With DD-r2SCANH with spin-orbit coupling, we obtain for HfZr3O8 (I-42m) an offset of the lowest direct gap above the band gap computed with DD-r²SCANH of 0.04 eV.
Calculations on Ca3TeO6 (P21/c, No. 14) with DD-r2SCANH with spin-orbit coupling yield an offset of the lowest direct gap above the band gap computed with DD-r²SCANH of 0.30 eV.
With DD-r2SCANH with spin-orbit coupling, we obtain for Ba2Mg3H10 (C2/m) an offset of the lowest direct gap above the band gap computed with DD-r²SCANH of 0.39 eV.
Calculations on Be2GeSiP4 (I-4, No. 82) with DD-r2SCANH with spin-orbit coupling yield an offset of the lowest direct gap above the band gap computed with DD-r²SCANH of 0.44 eV.
With DD-r2SCANH with spin-orbit coupling, we obtain for zircon-type NbBO4 an offset of the lowest direct gap above the band gap computed with DD-r²SCANH of 0.02 eV.
Calculations on CaBr4 (P-1, No. 2) with DD-r2SCANH with spin-orbit coupling yield an offset of the lowest direct gap above the band gap computed with DD-r²SCANH of 0.02 eV.
With DD-r2SCANH with spin-orbit coupling, we obtain for In3GaN4 (Cm, No. 8) an offset of the lowest direct gap above the band gap computed with DD-r²SCANH of 0.00 eV.
Calculations on BaBi2O4 (C2/m, No. 12) with DD-r2SCANH with spin-orbit coupling yield an offset of the lowest direct gap above the band gap computed with DD-r²SCANH of 0.03 eV.
Calculations on Ag2MgSiTe4 (I-42m, No. 121) with DD-r2SCANH with spin-orbit coupling yield an offset of the lowest direct gap above the band gap computed with DD-r²SCANH of 0.00 eV.
Calculations on Pb2OSe (C2/c) with DD-r2SCANH with spin-orbit coupling yield an offset of the lowest direct gap above the band gap computed with DD-r²SCANH of 0.18 eV.
With DD-r2SCANH with spin-orbit coupling, we obtain for SrZn2O3 (Immm, No. 71) an offset of the lowest direct gap above the band gap computed with DD-r²SCANH of 0.66 eV.
With DD-r2SCANH with spin-orbit coupling, we obtain for Cd4TeSe3 (P-43m, No. 215) an offset of the lowest direct gap above the band gap computed with DD-r²SCANH of 0.00 eV.